{"formula": "Ni₈AgCu₄Sn₃", "sg": "Pmmm", "case": "cadmium replacing tin (Cd_Sn) (site 1 of 2), sublattice concentration 1/6", "xc": "DFT (LDA)", "remark": "doubtful: it includes the strain energy of another functional's geometry", "substitutional energy [eV]": 0.54}
{"formula": "thortveitite-type In₂Si₂O₇", "case": "lithium replacing indium (Li_In), sublattice concentration 1/6", "xc": "DFT-HSE06", "remark": "doubtful: it includes the strain energy of another functional's geometry", "substitutional energy [eV]": 5.27}
{"formula": "Y₂C₃N₆", "sg": "P1̄", "case": "iridium replacing yttrium (Ir_Y), sublattice concentration 1/6", "xc": "DFT-PBEsol", "substitutional energy [eV]": 8.34}
{"formula": "TiS₂", "sg": "I4₁/amd", "case": "ruthenium replacing titanium (Ru_Ti), sublattice concentration 1/8", "xc": "PET-OMat-S (machine-learned potential)", "substitutional energy [eV]": 3.27}